Computed values

bare amorphous HfO2, reaction Hf(MeCp)2Me(OMe) → Hf(MeCp)2(OMe)* + Me* (Hf(MeCp)2Me(OMe) = methoxo(methyl)bis(methylcyclopentadienyl)hafnium), 1.19 nm² cell, gas at 10 Pa | transition-state theory on optB88-vdW//r2SCAN+rVV10 (remark: r2SCAN+rVV10 missed its lab check on sticking probabilities; crowded by its periodic images; no saddle was found; one patch of a glass that a learned potential made; the adsorbed molecule has a nearly broken bond; the product can fall back, so it assumes a further step that takes 1 s) | log10(r$_{net}$ / s⁻¹) per site at 150 °C, competing reactions neglected 4.1 | log10(r$_{net}$ / s⁻¹) per site at 250 °C, competing reactions neglected 4.1 | log10(r$_{net}$ / s⁻¹) per site at 350 °C, competing reactions neglected 3.8 | log10(r$_{net}$ / s⁻¹) per site at 450 °C, competing reactions neglected 1.3
clean TiN(100) surface, reaction CCTBA → Co2(CO)6* + C6H10* (CCTBA = dicobalt hexacarbonyl tert-butylacetylene) at a full inhibitor layer of aniline (bound by aniline → C6H6N* + ½ H2; 4.5 per nm²), less one molecule per cell,, 1.78 nm² supercell, gas pressure 10 Pa | transition-state theory on rev-vdW-DF2//r2SCAN+rVV10 (remark: not checked against measurements; from a constrained structure, not a true saddle; its electronic state is in doubt; the final products' energy is unknown; the inhibitors move aside, over an unknown barrier; with estimated vibrations) | log10(r$_{net}$ / s⁻¹) per site at 150 °C, competing reactions neglected -61.2 | log10(r$_{net}$ / s⁻¹) per site at 250 °C, competing reactions neglected -50.0 | log10(r$_{net}$ / s⁻¹) per site at 350 °C, competing reactions neglected -42.3
clean W(110), reaction MoO2(acac)2 → C10H13MoO6* + H* (by C-H scission; MoO2(acac)2 = bis(acetylacetonato)dioxomolybdenum) at a full inhibitor layer of butanethiol (bound by BuSH → C4H9S* + ½ H2; 6.1 per nm²), less one molecule per cell,, 1.48 nm² supercell, gas pressure 10 Pa | transition-state theory on rev-vdW-DF2//r2SCAN+rVV10 (remark: not checked against measurements; an unconfirmed saddle; assumes that the H is carried off; the reference layer relaxed to a lower form; with estimated vibrations) | log10(r$_{net}$ / s⁻¹) per site at 150 °C, competing reactions neglected -13.1 | log10(r$_{net}$ / s⁻¹) per site at 250 °C, competing reactions neglected -11.7 | log10(r$_{net}$ / s⁻¹) per site at 350 °C, competing reactions neglected -10.8
a-SiO$_{2}$ slab with 4.1 surface OH per nm², reaction Mo(CO)6 → Mo(CO)5* + CO at a full inhibitor layer of (dimethylamino)dimethyl(octyl)silane (bound by SiMe2(nOct)(NMe2) + H* → SiC10H23* + C2H7N; 2.8 per nm²), less one molecule per cell,, 1.45 nm² supercell, gas pressure 10 Pa | transition-state theory on ωB97M-V//r2SCAN+rVV10 (remark: not checked against measurements; one patch of a glass that a learned potential made; the reference layer relaxed to a lower form; the slab has a lower form; with estimated vibrations) | log10(r$_{net}$ / s⁻¹) per site at 150 °C, competing reactions neglected -12.3 | log10(r$_{net}$ / s⁻¹) per site at 250 °C, competing reactions neglected -10.1 | log10(r$_{net}$ / s⁻¹) per site at 350 °C, competing reactions neglected -8.5
clean Cu(111), reaction [C6H5N]H* + Ta(NMe2)5 → [C6H5N]Ta(NMe2)4* + HNMe2 (Ta(NMe2)5 = pentakis(dimethylamido)tantalum) at a full inhibitor layer of aniline (bound by aniline → C6H6N* + ½ H2; 5.4 per nm²), 1.48 nm² supercell, gas pressure 10 Pa | transition-state theory on optB88-vdW//r2SCAN+rVV10 (remark: not checked against measurements; a lower path may exist; an inhibitor lifts off the surface, over an unknown barrier; from a constrained structure, not a true saddle; includes a rearrangement of the surface; its electronic state is in doubt; the final products' energy is unknown; with estimated vibrations) | log10(r$_{net}$ / s⁻¹) per site at 150 °C, competing reactions neglected -93.6 | log10(r$_{net}$ / s⁻¹) per site at 250 °C, competing reactions neglected -76.1 | log10(r$_{net}$ / s⁻¹) per site at 350 °C, competing reactions neglected -64.1
clean Ru(0001), reaction C6H15O3Si* → C6H14O3Si + H* at a full inhibitor layer of trimethoxy(propyl)silane (bound by Si(nPr)(OMe)3 → SiC6H15O3* + ½ H2; 1.9 per nm²), cell footprint 1.57 nm² | transition-state theory on optB88-vdW//r2SCAN+rVV10 (remark: r2SCAN+rVV10 missed its lab check on layers' densities and losses; faster ways of decomposing weren't searched; the loss may only thin the layer) | log10(r$_{net}$ / s⁻¹) per site at 150 °C, competing reactions neglected -0.5 | log10(r$_{net}$ / s⁻¹) per site at 250 °C, competing reactions neglected 3.7 | log10(r$_{net}$ / s⁻¹) per site at 350 °C, competing reactions neglected 6.5 | log10(r$_{net}$ / s⁻¹) per site at 450 °C, competing reactions neglected 8.4
amorphous Si3N4 with 4.3 NH2 and 4.3 NH per nm², reaction N-H* + Hf(NMe2)4 → N-Hf(NMe2)3* + HNMe2 (Hf(NMe2)4 = tetrakis(dimethylamido)hafnium) at a full inhibitor layer of benzoic acid (bound by PhCOOH + NH2* → C7H5O2* + NH3; 4.3 per nm²), less one molecule per cell,, 1.16 nm² cell, gas at 10 Pa | transition-state theory on rev-vdW-DF2//r2SCAN+rVV10 (remark: not checked against measurements; a higher saddle may lie on the way; its edge-sharing tetrahedra may be unusually reactive; one patch of a glass that a learned potential made; the slab has a lower form; with estimated vibrations) | log10(r$_{net}$ / s⁻¹) per site at 150 °C, competing reactions neglected -47.2 | log10(r$_{net}$ / s⁻¹) per site at 250 °C, competing reactions neglected -39.5 | log10(r$_{net}$ / s⁻¹) per site at 350 °C, competing reactions neglected -34.2
Si(100)-2×1:Cl, with a single Cl on every dimer atom, reaction Cl* + Hf(NEtMe)4 → NEtMe* + HfCl(NEtMe)3 (Hf(NEtMe)4 = tetrakis(ethylmethylamido)hafnium), 1.18 nm² supercell, gas pressure 10 Pa | transition-state theory on HSE06-D3(BJ)//r2SCAN+rVV10 (remark: r2SCAN+rVV10 missed its lab check on sticking probabilities; a lower path may exist; an electron probably moves on adsorption; crowded by its periodic images) | log10(r$_{net}$ / s⁻¹) per site at 150 °C, competing reactions neglected -13.6 | log10(r$_{net}$ / s⁻¹) per site at 250 °C, competing reactions neglected -12.0 | log10(r$_{net}$ / s⁻¹) per site at 350 °C, competing reactions neglected -10.9 | log10(r$_{net}$ / s⁻¹) per site at 450 °C, competing reactions neglected -10.0